Simulation summary

Crystal & Symmetry & Case & Method & Remark & Result \\
\hline
monoclinic ZrO$_{2}$ & - & La$_{\mathrm{Zr}}$–N$_{\mathrm{O}}$ pair, charge +3, spin 1/2, on the O site with 3 Zr at a mean 2.09 Å, about C1 symmetry, nucleus: O with 1 N at 1.36 Å and 3 Zr at 2.30 to 2.36 Å, 1.36 Å from the atom with the most spin & DD-PBE0 on HSE06 geometries & - & isotropic part of the ¹⁷O hyperfine tensor -13.4 MHz; A$_{dip}$(¹⁷O) (A∥ = A$_{iso}$ + 2A_dip) -23.8 MHz; nuclear quadrupole coupling constant of ¹⁷O -12.1 MHz; Voronoi atomic spin population ρ 0.125 electrons \\
α-AlF$_{3}$(01$\bar{1}$2) at its sixfold-coordinated site & - & reaction Al(acac)* + F* + Sn(acac)2(g) → Al(acac)2* + SnF(acac)(g) at a top Al atom (originally bonded to 6 F), periodic surface cell, 1.92 nm² in area & rev-vdW-DF2//r2SCAN+rVV10 & not checked against measurements; a state may be metastable & reaction energy of the ligand uptake step -0.16 eV \\
HfO2 & Pca21 & Si on Hf's site next to a vacancy of O, charge -3, spin 1/2, on the O site with 3 Hf at a mean 2.10 Å, about C1 symmetry, nucleus: Hf with 6 O at 2.08 to 2.76 Å and 1 Si at 2.59 Å, 2.59 Å from the atom with the most spin & DFT-HSE06 & hardly checked against measurements for such a metal; the electron may be partly the host's own; the orbital term is left out, and may be large; the isotropic part lacks core polarization & hafnium-177 hyperfine interaction tensor eigenvalue closest to zero -26.8 MHz; intermediate-magnitude principal value of the ¹⁷⁷Hf hyperfine tensor -32.8 MHz; principal component of A(¹⁷⁷Hf) with the largest absolute value -45.6 MHz \\
hafnon (HfSiO$_{4}$) & - & point defect Pd$_{\mathrm{i}}$, at the energy minimum of the migration path & DFT-PBEsol & not checked against measurements & P$_{min}$ (q = +2, E$_{F}$ at VBM), lowest principal value of the elastic dipole tensor P$_{ij}$ (P > 0 for expansion) 8.3 eV; elastic dipole tensor, middle principal component, q = +2, E$_{F}$ at VBM, positive if the defect expands the lattice 15.9 eV; P$_{1}$ in the +2 charge state for E$_{F}$ = E$_{v}$ (elastic dipole principal values ordered P$_{1}$ ≥ P$_{2}$ ≥ P$_{3}$, positive for dilatation of the crystal) 20.6 eV \\